When pentakis(dimethylamido)tantalum adsorbed on a full inhibitor layer of bis(dimethylamino)dimethylsilane (bound by SiMe2(NMe2)2 + H* → SiC4H12N* + C2H7N; 2.1 per nm²), less one molecule per cell, on a-SiO$_{2}$ slab with 4.1 surface OH per nm² (1.45 nm² supercell) is calculated with transition-state theory on HSE06-D3(BJ)//r2SCAN+rVV10 (remark: not checked against measurements; one patch of a glass that a learned potential made; the reference layer relaxed to a lower form; the slab has a lower form; with estimated vibrations), the Arrhenius activation energy of molecular desorption (250 °C) is 0.85 eV, the log10 of the rate constant of molecular desorption in s⁻¹ (150 °C) is 9.5, the log10 of the rate constant of molecular desorption in s⁻¹ (250 °C) is 11.4 and the log10 of the rate constant of molecular desorption in s⁻¹ (350 °C) is 12.7.